First-principles data

vdW-DF-C09 run on (010)-oriented AgAl3 surface (space group R-3m, no. 166), 5.8 Å film finished: E_vac − E_F = 4.0 eV
PBE0@PBE run on (11-20)-oriented NaHFCl surface (space group R3m, no. 160), 8.1 Å film finished: E_vac − E_CBM = 1.7 eV
PBEsol run on Al4Zr2C5 (space group R-3m, no. 166), neutral Al on the Zr site, 44-atom cell finished: mean outward NN displacement Δr around the defect = -0.023 Å, largest atomic shift in the host crystal = 0.066 Å
PBE run on MgZnO2 (space group P3m1, no. 156), neutral vacant Zn site (site 3 of 3), 36-atom cell (remark: doubtful: the moment doesn't fit the electron count, so bands are partly filled on this k-mesh) finished: net spin magnetisation per cell = 1.834 μB, largest single-site spin moment (m_max) = 0.348 μB
PBE run on β-Nb2N, Ta atom occupying a Nb lattice site, 5.56% Ta finished: density of states N(E) averaged over approximately E_F ± 0.4 eV = 0.411 states/eV per atom
PBEsol run on LaScAlGaO6 (space group R3, no. 146) finished: Debye temperature from elastic wave velocities = 592.1 K
EAM (force field) run on CoNiCu (space group Imm2, no. 44) finished: Hill shear modulus = 71.30 GPa, E_Hill = 186.5 GPa, VRH Poisson's ratio = 0.308, aggregate compressional wave velocity V_P = 5.373 km s⁻¹, v_t (polycrystal) = 2.829 km s⁻¹, Debye temperature from elastic wave velocities = 420.2 K
HSE06@PBE run on Sn2SSe (space group Pmc2_1, no. 26), nanosheet, 1 layer finished: ionization energy = 4.8 eV
SevenNet-l3i5 (machine-learned potential) run on (100)-oriented BaCa2As2 surface (space group Cmc2_1, no. 36), 6.9 Å film finished: surface energy γ = 0.6 J m-2
SCAN run on (100)-oriented In3PAs2 surface (space group Imm2, no. 44), 8.5 Å film finished: E_vac − E_CBM = 4.0 eV
PBEsol run on (100)-oriented NdRh2Si2 surface (space group I4/mmm, no. 139), 4.1 Å film finished: E_vac − E_F = 4.2 eV
r2SCAN run on (100)-oriented Hf3Ge2 surface (space group P4/mbm, no. 127), 3.5 Å film finished: density of states N(E) averaged over approximately E_F ± 0.2 eV = 1.217 states/eV per atom
MACE-MPA-0 (machine-learned potential) run on Ti2SiGe (space group C2/m, no. 12) (remark: doubtful) finished: E_f = -0.5 eV per atom
PBEsol run on (110)-oriented La3PTe2 surface (space group I4/mmm, no. 139), 9.5 Å film finished: average distance from each atom to its closest neighbor = 2.951 Å, separation of the film's two opposite outermost atomic planes = 6.691 Å, minimum interatomic distance = 2.809 Å
LDA run on zinc-blende CdSe finished: theoretical E_g = 0.4 eV [experiment: band gap = 1.7 eV (zincblende, 300 K)]
SevenNet-l3i5 (machine-learned potential) run on (010)-oriented pyrite-type PdSe2 surface, 9.4 Å film finished: surface energy γ = 0.0 J m-2